Simulation summary

Calculations on an H interstitial near the Al$_2$O$_3$/Al$_{0.25}$Ga$_{0.75}$N(0001) interface (5.0 Å into the Al0.25Ga0.75N from interface 2, the N face, (000-1), of Al0.25Ga0.75N against Al2O3, bonded to 1 N at charge +1, bonded to 2 Al + 1 Ga at charge -1, Fermi level at the VBM of Al0.25Ga0.75N, against H2 molecules) with HSE (remark: one site in one model; not checked against measurements) yield a formation energy, charge state +1 of -1.50 eV, a formation energy, charge state 0 of 2.93 eV and a formation energy, charge state -1 of 4.84 eV.

With RPBE//rev-vdW-DF2, we obtain for SiH$_2$Cl on PF$_3$-covered, Si-terminated NiSi$_2$(111) (PF$_3$ coverage 1.7 nm⁻²) (1.15 nm² cell) (remark: the same calculation in rev-vdW-DF2 missed its lab check on clean surfaces; an adsorbed state may be short-lived) a formation energy referenced to gas-phase SiH$_4$, HCl and H$_2$ of -1.07 eV and a ΔE$_{ads}$ relative to the clean surface (positive = weaker adsorption) of -0.11 eV.

Calculations on interstitial carbon near the interface of nitridated SiO$_2$ on 4H-polytype SiC(11$\bar{2}$0) (0.9 Å into the 4H-SiC from interface 2, bonded to 1 C + 2 Si at charge +2, bonded to 4 Si at charge -2, Fermi level at the VBM of 4H-SiC, against graphite) with HSE (remark: one site in one model; its depth differs with its charge; not checked against measurements) yield a formation energy, charge state +2 of 4.00 eV.

With RPBE//rev-vdW-DF2, we obtain for CO-precovered Ir(111) (7.8 CO per nm²) with adsorbed NH$_2$NH (1.03 nm² cell) (remark: the same calculation in rev-vdW-DF2 missed its lab check on clean surfaces; the layer rearranges into a higher form than its reference, and a lower one may exist) a ΔE$_{form}$ (ref. NH$_3$(g) and H$_2$(g)) of 2.18 eV and a ΔE$_{ads}$ relative to the clean surface (positive = weaker adsorption) of 0.76 eV.

Calculations on atomic Ni adsorbed on Al/Ni-terminated NiAl(110) precovered with 4.3 Al(CH3) per nm² (0.94 nm² cell) with r2SCAN+rVV10//rev-vdW-DF2 (remark: the same calculation in rev-vdW-DF2 missed its lab check on clean surfaces) yield a formation energy relative to the Ni bulk phase of -0.41 eV and a ΔE$_{ads}$ relative to the clean surface (positive = weaker adsorption) of -1.61 eV.

Calculations on CH2CH adsorbed on Al-terminated Ni2Al3(10-11) with RPBE//rev-vdW-DF2 (remark: the same calculation in rev-vdW-DF2 missed its lab check) yield a ΔE$_{form}$ (ref. CH$_4$(g) and H$_2$(g)) of 2.21 eV.

Calculations on c-CCCHCHCH/Pt(111) with rev-vdW-DF2 (remark: this method missed its lab check) yield a ΔE$_{form}$ (ref. CH$_4$(g) and H$_2$(g)) of 6.30 eV.

Calculations on an H interstitial near the Si$_3$N$_4$/GaN(1$\bar{1}$00) interface (3.4 Å into the amorphous Si3N4 from interface 2, bonded to 1 N at charge +1, bonded to 1 Si at charge -1, Fermi level at the VBM of GaN, against H2 molecules) with HSE (remark: one site in one model; not checked against measurements) yield a formation energy, charge state -1 of 4.06 eV.

With HISS, we obtain for a single added water, H₂O or 2OH, in amorphous Ga–Zn–O (Ga:Zn = 1:2 at.) (at a site beside a void where it rests at charge 0 as two hydroxyls, with O bonded to Ga at 1.98 Å, Zn at 2.06 Å, Zn at 2.11 Å, and O bonded to Zn at 2.03 Å, Zn at 2.08 Å, Zn at 2.09 Å, Fermi level at the conduction band minimum, against water vapour) (remark: a learned potential made the glass; not checked against measurements, and a related check on crystals missed; without dispersion; one site in one model) a formation energy of the defect in the 0 charge state of -1.33 eV.

With HSE, we obtain for a Si vacancy near the interface of HfO2/SiO2 on Si0.75Ge0.25(001) strained to Si (1.6 Å into the Si0.75Ge0.25 from interface 4, the lower (001) face of Si0.75Ge0.25 against SiO2, at a site bonded to 4 Si, Fermi level at the VBM of Si0.75Ge0.25, against Si) (remark: one site in one model; includes a wider rearrangement of the stack; not checked against measurements) a formation energy, charge state -1 of 2.95 eV and a formation energy, charge state -2 of 3.88 eV.

With r²SCAN, we obtain for N_O defect near the interface between amorphous Al$_2$O$_3$ and the amorphous InGa$_3$Zn$_2$O$_8$ beneath it (0.7 Å into the amorphous Al2O3 from interface 1, at a site bonded to 3 Al, Fermi level at the VBM of amorphous InGa3Zn2O8, against N2 molecules and O2 molecules) (remark: one site in one model; not checked against measurements) a formation energy, charge state 0 of 5.19 eV and a formation energy, charge state -1 of 6.50 eV.

Calculations on SiHI$_2$/PF$_3$-covered δ-Ni$_2$Si(100) (b < a < c, Ni-terminated, 2.9 PF$_3$/nm²) (1.05 nm² cell) with rev-vdW-DF2 (remark: this method missed its lab check on clean surfaces; the layer rearranges into a higher form than its reference, and a lower one may exist) yield a formation energy referenced to gas-phase HI, SiH$_4$ and H$_2$ of -3.53 eV.

With r2SCAN+rVV10//rev-vdW-DF2, we obtain for Al(CH3) adsorbed on Al/Rh-terminated RhAl(110) precovered with 15.8 Al per nm² (1.01 nm² cell) (remark: the same calculation in rev-vdW-DF2 missed its lab check on clean surfaces; the surface itself rearranges) an E$_{form}$ (ref. Al(s), CH$_4$(g), H$_2$(g)) of 0.53 eV and a ΔE$_{ads}$ relative to the clean surface (positive = weaker adsorption) of 1.54 eV.

With HISS, we obtain for an oxygen vacancy (V_O) in the vicinity of the β-Ga$_2$O$_3$($\bar{2}$01)/amorphous Al$_2$O$_3$ interface (3.1 Å into the amorphous Al2O3 from interface 1, at a site bonded to 3 Al, Fermi level at the VBM of β-Ga2O3, against O2 molecules) (remark: one site in one model; not checked against measurements) a formation energy, charge state +1 of 2.04 eV and a formation energy, charge state 0 of 7.20 eV.

With DD-PBE0, we obtain for Cl at an interstitial site in amorphous In-Zn oxide (In:Zn = 1:2 at. ratio) (at a site where it rests at charge -1 as a chloride ion, with Cl bonded to Zn at 2.33 Å, Zn at 2.51 Å, Zn at 2.66 Å, Fermi level at the conduction band minimum, against ½Cl2) (remark: a learned potential made the glass; not checked against measurements; one site in one model; includes a lasting rearrangement of the glass) a formation energy of the defect in the -1 charge state of -1.23 eV.

With HSE, we obtain for a-HfO$_2$/a-Al$_2$O$_3$ interface with a nearby oxygen vacancy (3.0 Å into the amorphous Al2O3 from interface 1, at a site bonded to 3 Al, Fermi level at the VBM of amorphous HfO2, against O2 molecules) (remark: one site in one model; a lower structure may be missing; not checked against measurements) a formation energy, charge state +2 of -2.36 eV.